Simulation summary

Task: estimate the CHGNet 0.3.0 (machine-learned potential) result for SiSn in P63mc (at 2 GPa).
Answer: H − H(I4̄m2) -157.4 meV atom⁻¹